| crystal | symmetry | case | method | remark | result |
|---|---|---|---|---|---|
| gamma-TiCu | No. 129 | - | LAK | - | density of states within about 0.2 eV of the Fermi level 0.536 states/eV per atom; mean Fermi velocity 3.926 10⁵ m/s |
| BaLaPd4As4 | No. 12 | - | WC | - | density of states within about 0.2 eV of the Fermi level 0.389 states/eV per atom |
| RuCoAl2 | No. 123 | at 6 GPa | r2SCAN meta-GGA | - | density of states within about 0.2 eV of the Fermi level 0.424 states/eV per atom; mean Fermi velocity 5.022 10⁵ m/s |
| IrCuAl6 | No. 187 | at 5 GPa | BLYP | - | density of states within about 0.2 eV of the Fermi level 0.318 states/eV per atom |
| Fe2Co2PtNi | P4mm | - | DFT (PBE) | doubtful: the k-mesh, or the interpolation on it, may be too coarse | density of states within about 0.2 eV of the Fermi level 0.738 states/eV per atom; spin polarisation near the Fermi level -53.83 % |
| VSnSe4 | P2/m | +1.2% uniaxial strain along [001] | DFT-LDA | - | density of states within about 0.2 eV of the Fermi level 0.577 states/eV per atom; spin polarisation near the Fermi level 21.23 %; largest spin moment on one atom 0.653 μB |
| ZrTi3NbN5 | No. 107 | - | AM05 | - | density of states within about 0.2 eV of the Fermi level 0.407 states/eV per atom |
| CoNbSe4 | No. 187 | -1% biaxial strain parallel to (0001) | rev-vdW-DF2 | - | density of states within about 0.2 eV of the Fermi level 0.735 states/eV per atom; energy relative to the unstrained cell 2.243 meV/atom; mean in-plane stress, positive in tension -1.856 GPa |